* β-ZrF4(100) plus one ZrF4 formula unit, reaction Zr* + F* + Hacac(g) → Zr(acac)* + HF(g) at the added Zr atom (originally bonded to 6 F), A = 1.54 nm² per surface cell: RPBE//r2SCAN+rVV10 (remark: not checked against measurements) ΔE of ligand uptake -0.10 eV
* gaseous InCl2(AsH3), name: (arsine)dichloroindium: ωB97M-V without VV10//ωB97X-D3(BJ) net dipole moment 4.85 D
* sinoite (Si2N2O), vacancy–vacancy defect pair (VO–VO), charge -1, spin 1/2, about Cs symmetry, nucleus: N with 3 Si at 1.72 to 1.80 Å, 4.36 Å from the atom with the most spin, mean of 2 alike: DD-PBE0 on HSE06 geometries isotropic ¹⁴N hfcc 17.4 MHz, ¹⁴N anisotropic hyperfine constant b (A∥ = a + 2b) 0.89 MHz, ¹⁴N NQCC -2.27 MHz, Voronoi spin population of the atom 0.025 electrons
* CH3N(CH)CH3* + O* → CH3N(C)CH3* + OH* step on the (0001) surface of Ru: rev-vdW-DF2 (remark: this method missed its lab check) ΔE‡ from the separately adsorbed reactants 1.25 eV
* monoclinic ZrO2 (P21/c), vacancy–Cl defect pair (VO–ClO), most favourable atomic arrangement for each defect charge: HSE06 (remark: not checked against measurements) ΔV_rel (q = +1, EF = EV) 9.3 Å³, relaxation volume at charge +1, Fermi level at the bottom of the conduction band 8.8 Å³, dΔE_f/dε for (001) in-plane biaxial strain (positive in tension), q = +1, εF = 0 at the VBM -37 meV/%, dE^f/dε under [100] uniaxial tension, charge state +1, EF = EV -59 meV/%
* adlayer of Cp on Si-terminated HfSi(210) (axes b < c < a), lateral cell area: 2.14 nm²: RPBE//rev-vdW-DF2 (remark: not checked against measurements) ΔEf per adsorbate at 3.3 nm^-2 vs. CH4(g) and H2(g), mean 6.38 eV, ΔEf per adsorbate at 3.7 nm^-2 vs. CH4(g) and H2(g), mean 6.51 eV
* *CHNH2 → *CHNH + *H on theta-CuAl2(001) (Al-terminated): rev-vdW-DF2 (remark: not checked against measurements) reaction energy with each species adsorbed separately 0.43 eV
* the gas-phase reaction As(OMe)3 → AsH(OMe)2 + HCHO: PBE0-D3(BJ) (remark: not checked against measurements) ΔH_rxn at 298 K 134.6 kJ mol⁻¹, entropy of reaction, ΔS_rxn (T = 298 K, P = 1 bar) 155 J/(mol K)
* unsupported (-201) thin film of β-phase (C2/m) Ga2O3 with a thickness of 4 cation layers, orientation given in the axes of a 12.2 × 3.0 × 5.8 Å cell, both faces clean: LDA on r2SCAN+rVV10 geometries (remark: not checked against measurements; the film left that phase as it relaxed, and what it became depends on the search) slab energy in excess of the bulk crystal divided by the total area of both surfaces 1.088 J/m^2, energy relative to the bulk β (C2/m) phase 380.6 meV per cation, magnitude of the vacuum-level step across the film 0.00 eV
* the reaction MoCp2* + H* → Mo(Cp)* + CpH* on Mo(111): harmonic transition-state theory on rev-vdW-DF2 (remark: this method missed its lab check on barriers; the saddle is only one stage's, and another may be higher; DFT didn't follow the whole path) 200 °C forward rate constant per site at unit coverages, log10(k/s⁻¹) -1.8, 300 °C forward rate constant per site at unit coverages, log10(k/s⁻¹) 0.8, 400 °C forward rate constant per site at unit coverages, log10(k/s⁻¹) 2.6, log10 kb (s⁻¹ per site, unit coverages) at 300 °C 2.0
* gaseous BMe2(OiPr), name: isopropoxydimethylborane: ωB97X-D3(BJ) net Hirshfeld charge on the B atom 0.22 e, Hirshfeld fragment charge per coordinated methyl group -0.08 e, total Hirshfeld charge of the OCH(CH₃)₂ fragment -0.06 e
* amorphous In-Ga-Zn-O (In:Ga:Zn = 3:1:2), O atom (bonded to 3 In; 3.27 Å from the defect) at an O vacancy holding two H (charge 0; as two H on metals; the missing O was bonded to 4 In; nearest metals In at 1.9 Å, In at 2.2 Å, In at 2.4 Å, In at 2.4 Å and Ga at 3.4 Å): r²SCAN (remark: not checked against measurements; a learned potential made the glass; with the core hole its sign may differ) initial-state contribution to the O 1s binding energy shift from the average over O atoms in the defect-free film 0.08 eV, initial-state O 1s core-level binding energy shift relative to the same atom in the defect-free structure 0.15 eV
* gas-phase dissociation TiCl3(NEt2) → TiCl2(NEt2) + Cl: B2GP-PLYP-D3(BJ)//ωB97X-D3(BJ) (remark: not checked against measurements) BDE(0 K) 4.39 eV
* gas-phase ion-pair formation e⁻ + SiMe2(NCO) → SiMe2⁺ + NCO⁻ + e⁻: B2GP-PLYP-D3(BJ)//ωB97X-D3(BJ) (remark: not checked against measurements) thermochemical threshold at 0 K 8.30 eV
* a-InGaZnO4 (cooling rate 3 K/ps), H atom (of a hydroxyl; nearest O at 0.971 and 1.84 Å; its O has Zn at 1.94 Å (which has 5 O), In at 2.41 Å (5 O)) at interstitial H (charge -1; as a hydroxyl; nearest metals Zn at 2.3 Å, Ga at 2.3 Å, In at 2.5 Å, Ga at 2.8 Å and In at 2.8 Å): HSE06 on r2SCAN geometries (remark: such values missed their lab check, which had only other elements; a learned potential made the glass; it may ionize in a larger cell; metals trap two of the electrons, and in HSE06 such forms are almost never as stable as charge +1) ²H C_Q 0.279 MHz, EFG asymmetry parameter η 0.03
* bare RuAl(110), surface Ru atom (bonded to 6 Al and 4 Ru, and to Cl of the adsorbate; 0.1 Å above the adsorbate-free surface's top heavy atom; one of 4 alike) beside intact adsorbed ZrCl4, coverage 1.00 per nm²: PBEsol ΔSCF on r2SCAN+rVV10 geometries (remark: its lab check passed, but had no case like this; its calibration, in a metal, may not carry over) binding energy Eb of the ruthenium 3d5/2 level with respect to the Fermi energy after calibration to one experimental line 278.63 eV
* gas-phase dissociation nacnac⁺ (rearranged) → CH3NC(CH3)CHC(CH3)N + CH3⁺, parent molecule: the neutral radical of the N,N'-dimethyl-2,4-pentanediiminato ligand: ωB97M-V//ωB97X-D3(BJ) (remark: not checked against measurements) energy of dissociation at 0 K 8.37 eV
* amorphous SiO2 surface bearing 1.4 free OH groups per square nanometer, etch step (*O)3SiF + HF(g) + HF(g) → (*O)2SiF2 + *OH + HF(g) (HF breaking the Si-O back bond, with a second HF as the proton's relay), central Si with r(Si–F) = 1.58 Å and r(Si–O) = 1.63, 1.63, 1.65 Å before reaction, scissile bond 1.65 Å, A_cell = 1.45 nm²: HSE06-D3(BJ)//r2SCAN+rVV10 with a ωB97M-V cluster correction (remark: r2SCAN+rVV10 missed its lab check on barriers; a lower adsorbed state, with the proton already passed, may exist; a lower path may exist; one patch of a glass that a learned potential made; one site of one small amorphous model; other bonds change too; the surface is metastable, as it has a lower form) E_act (adsorbed reactants → TS) 1.23 eV, ΔE_overall (maximum of later-state minus earlier-state energy, incl. desorption) 1.23 eV
* bond-breaking step that turns adsorbed SiClCH3 into adsorbed SiCH3 plus chlorine adatom on Ni/Si-terminated NiSi(111): harmonic transition-state theory on r2SCAN+rVV10//rev-vdW-DF2 (remark: the same calculation in rev-vdW-DF2 missed its lab check on barriers) log10(kf/s⁻¹) at 200 °C 10.4, log10(kf/s⁻¹) at 300 °C 10.8, log10(kf/s⁻¹) at 400 °C 11.1, log10 kb (s⁻¹ per site, unit coverages) at 300 °C 1.3
* gaseous VS, name: vanadium monosulfide: CCSD(T)//ωB97X-D3(BJ) (remark: not checked against measurements) vertical IP 7.59 eV, AIE 7.55 eV, EA_v 1.27 eV
* interstitial H near the interfaces of the Si(001)/SiO2/HfO2 stack, 1.0 Å into the Si from interface 1, the upper (001) face of Si against SiO2, bonded to 2 Si at charge +1, bonded to 1 Si at charge -1, Fermi level at the VBM of Si, against H2 molecules: HSE06 (remark: one site in one model; probably a metastable form; not checked against measurements) E^f (q = 0) 1.62 eV
* gas-phase insertion pathway from AlF3 + SiH2 to Al(SiH2F)F2: PW6B95-D3(BJ)//ωB97X-D3(BJ) (remark: the same calculation in ωB97M-V missed its lab check on activation energies) enthalpy of the singlet transition state for step 2 of 2 relative to the separated reactants at 298 K -144.5 kJ mol⁻¹
* a-SiC:H with 42 at.% H (modeled as Si40C44H60), reaction Si-Si + H2 → Si-H + H-Si of one molecule with one Si-Si bond, at one 2.41 Å bond picked as typical, with the attacked Si bonded to 3 C and 1 Si, and the leaving Si to 3 C and 1 Si at angles of 100°, 104° and 118° to the bond, with the molecule beside it, before it reacts: r2SCAN+rVV10 (remark: the glass is a bond-switching model; other bonds change too; the molecule is no longer intact at the start) Bader charge on Si at the site of attack 2.72 e, QTAIM charge of the leaving Si atom 2.73 e, net Bader charge on the reacting molecule's attacking H -0.70 e, net atomic charge of the transferred H from Bader analysis -0.76 e
* hexagonal SiC (P63mc), brittle cleavage on a (0001) plane containing an interstitial hydrogen layer, 4H polytype, 12.2 H per nm² or 1 per primitive cell of the plane, neutral cell, cut between atomic planes 1.89 Å apart, with Si outermost on one side and C on the other, with H on the relaxed surface after cleaving: r²SCAN (remark: may depend on the slab's thickness; may be a surface state) depth of the highest filled level below the vacuum level (of the face with H, on the side cut with C outermost) 2.57 eV